Calculated properties

Calculations on epsilon-FeSi-type NiSi with revPBE yield a density of states within about 0.2 eV of the Fermi energy of 0.334 states/eV per atom.

Calculations on ordered W0.5Mo0.5 [Pmmm] (ε_biax = -3% in the (100) plane) with PBEsol yield a density of states within about 0.2 eV of the Fermi energy of 0.575 states/eV per atom, a total energy per atom referenced to zero strain of 54.06 meV per atom and a half-trace of the in-plane stress tensor (compression negative) of -18.76 GPa.

Calculations on Pb5C3Ge2 [P3m1] with r2SCAN yield a density of states within about 0.2 eV of the Fermi energy of 0.265 states/eV per atom.

With r2SCAN, we obtain for NbAsF [Cmmm] a density of states within about 0.2 eV of the Fermi energy of 0.539 states/eV per atom.

With PBEsol, we obtain for W2MoSi6 [C2/m] (remark: doubtful) a density of states within about 0.2 eV of the Fermi energy of 0.088 states/eV per atom.

Calculations on MgAg2In [Fm-3m] with WC yield a density of states within about 0.2 eV of the Fermi energy of 0.205 states/eV per atom and a mean Fermi speed of 14.10 10⁵ m/s.

Calculations on D022 VNi3 with LDA yield a density of states within about 0.2 eV of the Fermi energy of 0.644 states/eV per atom and a mean Fermi speed of 2.809 10⁵ m/s.

Calculations on La2FeAl3 [R-3m] with optB88-vdW yield a density of states within about 0.2 eV of the Fermi energy of 0.872 states/eV per atom, a spin polarization near EF of -27.54 % and a highest spin moment of any atom of 2.485 μ_B.

With r2SCAN, we obtain for Nb2InC MAX phase [P63/mmc] a density of states within about 0.2 eV of the Fermi energy of 0.434 states/eV per atom.

Calculations on SrCuOS [Pm] (-3% uniaxial strain parallel to [100]) with RPBE yield a density of states within about 0.2 eV of the Fermi energy of 0.364 states/eV per atom.

With PBE, we obtain for HfMoSi2C4 [P3m1] (remark: doubtful) a density of states within about 0.2 eV of the Fermi energy of 0.258 states/eV per atom.

Calculations on WAg [Cmmm] (at 7.5 GPa) with PBEsol yield a density of states within about 0.2 eV of the Fermi energy of 0.624 states/eV per atom and a mean Fermi speed of 5.829 10⁵ m/s.

With PBEsol, we obtain for LiPdIn2 [Fm-3m] a density of states within about 0.2 eV of the Fermi energy of 0.259 states/eV per atom and a mean Fermi speed of 10.48 10⁵ m/s.

With PBE, we obtain for ordered MnSe0.25Te0.75 [P-6m2] (remark: not the ground state) a density of states within about 0.2 eV of the Fermi energy of 0.653 states/eV per atom, a spin polarization near EF of -18.49 % and a highest spin moment of any atom of 4.173 μ_B.

With LDA, we obtain for YRu3Si2 [P6/mmm] (-1.5% biaxial strain in the (11-20) plane, other dimensions held) a density of states within about 0.2 eV of the Fermi energy of 0.862 states/eV per atom, a total energy per atom referenced to zero strain of 10.54 meV per atom and a half-trace of the in-plane stress tensor (compression negative) of -7.831 GPa.

Calculations on Ti2Ag [I4/mmm] (+1.5% uniaxial strain parallel to [110]) with PW91 yield a density of states within about 0.2 eV of the Fermi energy of 0.693 states/eV per atom and a mean Fermi speed of 3.418 10⁵ m/s.

With PBE+D3(BJ), we obtain for TaNbS2Te2 [P-6m2] (-1.5% biaxial strain in the (0001) plane) a density of states within about 0.2 eV of the Fermi energy of 0.932 states/eV per atom, a total energy per atom referenced to zero strain of 5.850 meV per atom and a half-trace of the in-plane stress tensor (compression negative) of -2.419 GPa.

Calculations on Pt3Cd3Sn2 [Pmm2] (ε_biax = +3% in the (001) plane) with PBEsol (remark: doubtful) yield a density of states within about 0.2 eV of the Fermi energy of 0.371 states/eV per atom.

With RPBE, we obtain for a sheet of TiSSe (+3% uniaxial strain in its plane, at right angles to a shortest lattice vector, other dimensions held) a density of states within about 0.2 eV of the Fermi energy of 0.147 states/eV per atom, a total energy per atom referenced to zero strain of 5.052 meV per atom and a uniaxial stress as force per unit width (positive for tension) of 1.826 N/m.

Calculations on FeCo2Pt [P2/m] ([010], [100] shear strain component = +2.25%) with revTPSS yield a density of states within about 0.2 eV of the Fermi energy of 0.839 states/eV per atom, a mean Fermi speed of 3.140 10⁵ m/s, a spin polarization near EF of -61.82 % and a highest spin moment of any atom of 2.743 μ_B.

With r2SCAN, we obtain for CrFeSb2 [P-3m1] a density of states within about 0.2 eV of the Fermi energy of 0.886 states/eV per atom, a mean Fermi speed of 3.609 10⁵ m/s, a spin polarization near EF of -46.47 % and a highest spin moment of any atom of 3.068 μ_B.

With LDA, we obtain for LaAg [Pm-3m] a density of states within about 0.2 eV of the Fermi energy of 1.039 states/eV per atom and a mean Fermi speed of 4.878 10⁵ m/s.

Calculations on AgCu [P3m1] ((11-20)-plane biaxial strain: -2.25%, cell clamped out of plane) with AM05 yield a density of states within about 0.2 eV of the Fermi energy of 0.283 states/eV per atom and a mean Fermi speed of 11.18 10⁵ m/s.

Calculations on Cr2GaAs [P21] ([100], [010] shear strain component = +4.5%) with PBEsol yield a density of states within about 0.2 eV of the Fermi energy of 0.929 states/eV per atom, a spin polarization near EF of 22.20 %, a highest spin moment of any atom of 1.258 μ_B, a total energy per atom referenced to zero strain of 7.787 meV per atom and a shearing stress of 4.211 GPa.